Calculated properties

| Formula | Space group | Functional | DOS at the Fermi level [per eV per atom] |
|---|---|---|---|
| ScMg5 | P4/mmm, No. 123 | r2SCAN meta-GGA | 0.47 |
| Ca2AgGaN | P21/m, No. 11 | r2SCAN meta-GGA | 0.28 |
| CaMgAuIn | Cmc21, No. 36 | r2SCAN meta-GGA | 0.41 |
| La2Rh4GaSb3 | P-4m2, No. 115 | r2SCAN meta-GGA | 0.58 |
| Y6AuTe2 | Pnma, No. 62 | r2SCAN+rVV10 | 0.63 |
| Sc8Fe2Zn | Imm2 | r2SCAN meta-GGA | 0.65 |
| CuIn3Ga3Ge2 | P-62m, No. 189 | r2SCAN meta-GGA | 0.37 |
| Ca8Rh2Ag | Cm, No. 8 | r2SCAN meta-GGA | 0.55 |
| Mo3Mn3Si2 | R32, No. 155 | r2SCAN meta-GGA | 0.56 |
| WPd6Ga | P4/mmm, No. 123 | r2SCAN meta-GGA | 0.51 |
| Ba4Au2Bi5 | P2/m, No. 10 | r2SCAN+rVV10 | 0.34 |
| HfFeSi2 | Pnma, No. 62 | r2SCAN meta-GGA | 0.19 |
| La2Mn3CuGe4 | P-4m2, No. 115 | r2SCAN meta-GGA | 0.53 |
| Sc2NiIn2Sn4 | Cmmm, No. 65 | r2SCAN meta-GGA | 0.44 |
| Y2Rh2Si3 | Cmcm, No. 63 | r2SCAN meta-GGA | 0.49 |
| Mn2Pt3Cu | Pmmm, No. 47 | r2SCAN meta-GGA | 0.34 |
| SrPdP | P213, No. 198 | r2SCAN meta-GGA | 0.20 |
| Mg6Pt2Sn | Immm, No. 71 | r2SCAN meta-GGA | 0.38 |
| Nb5Pd4P4 | I4/m, No. 87 | r2SCAN meta-GGA | 0.41 |
| BaSrAuAl | R3m, No. 160 | r2SCAN+rVV10 | 0.76 |
| Sr2MgGa2 | C2/m, No. 12 | r2SCAN meta-GGA | 0.73 |
| BiZr4N2S | P-6m2, No. 187 | r2SCAN meta-GGA | 0.44 |
| Zr4CoAg | P4/mcc, No. 124 | r2SCAN meta-GGA | 1.00 |
| BiO2 | I41/amd, No. 141 | r2SCAN meta-GGA | 0.23 |
| Ba2Pd4Ge3As | P-4m2, No. 115 | r2SCAN meta-GGA | 0.48 |
| LaRhIn | C2/m, No. 12 | r2SCAN meta-GGA | 0.53 |
| MgFe2B6 | Immm | r2SCAN meta-GGA | 0.12 |
| Sm3Os4Ge13 | Pm-3n, No. 223 | r2SCAN meta-GGA | 0.39 |
| Y2ScZn3 | P4/mmm, No. 123 | r2SCAN meta-GGA | 0.89 |
| LaIrAuGe2 | P4/nmm | r2SCAN meta-GGA | 0.49 |
| TaS2 | R-3m, No. 166 | r2SCAN+rVV10 | 0.48 |
| Hf5MoFe4 | P4/mmm, No. 123 | r2SCAN meta-GGA | 0.61 |